First-principles data

[r2SCAN on HSE06 geometries] wurtzite AlN (P63mc), O on N's site, charge 0, spin 1/2, about Cs symmetry, nucleus: N with 4 Al at 1.87 to 1.89 Å, 1.89 Å from the atom with the most spin, mean of 4 alike (remark: this charge is never the stable one): quadrupole coupling eQVzz/h of ¹⁴N = -0.20 MHz, net spin on the atom (in its Voronoi cell) = 0.053 electrons
[r2SCAN on HSE06 geometries] wurtzite GaN (P63mc), Ga on N's site, charge +1, spin 3/2, about C3v symmetry, nucleus: N with 4 Ga at 1.92 to 1.96 Å, 3.26 Å from the atom with the most spin, mean of 9 alike: quadrupole coupling eQVzz/h of ¹⁴N = 0.45 MHz, net spin on the atom (in its Voronoi cell) = 0.077 electrons
[r2SCAN on HSE06 geometries] β-silicon nitride, Ti_{i}, charge +2, spin 1, about S6 symmetry, nucleus: N with 3 Si at 1.73 to 1.75 Å, 3.25 Å from the atom with the most spin, mean of 6 alike: quadrupole coupling eQVzz/h of ¹⁴N = -2.13 MHz, net spin on the atom (in its Voronoi cell) = 0.010 electrons
[r2SCAN on HSE06 geometries] sinoite (disilicon dinitride oxide), N_{O}, charge 0, spin 1/2, about Cs symmetry, nucleus: N with 2 Si at 1.70 Å, part of the defect and with the most spin: quadrupole coupling eQVzz/h of ¹⁴N = 5.24 MHz, net spin on the atom (in its Voronoi cell) = 0.791 electrons
[r2SCAN on HSE06 geometries] hexagonal boron nitride, Vac_{B}, at the measured lattice, charge -2, spin 1/2, about Cs symmetry, nucleus: N with 3 B at 1.43 to 1.61 Å, part of the defect, 2.97 Å from the atom with the most spin: quadrupole coupling eQVzz/h of ¹⁴N = -2.96 MHz, net spin on the atom (in its Voronoi cell) = 0.000 electrons
[r2SCAN on HSE06 geometries] bixbyite indium oxide, N_{O}–H_{i} pair, charge +1, spin 1/2, about C1 symmetry, nucleus: N with 4 In at 2.15 to 2.55 Å, part of the defect and with the most spin (remark: this charge is never the stable one): quadrupole coupling eQVzz/h of ¹⁴N = 4.73 MHz, net spin on the atom (in its Voronoi cell) = 0.821 electrons